Simulation summary

Sn4Cu4Sc3 [Immm] by r2SCAN -> ħω_p 3.03 eV, √⟨v_F²⟩ 5.72 ×10⁵ m/s, bulk resistivity × electron mean free path 33.1 ×10⁻¹⁶ Ω m², ħω_p,min 2.31 eV, largest principal plasma frequency 3.59 eV, ρλ along the most favorable axis 25.3 ×10⁻¹⁶ Ω m²
C17H38N4O3 [P1] by HSE06 -> calculated minimum direct energy gap 5.78 eV, bandgap calculated with spin–orbit coupling (SOC) 5.72 eV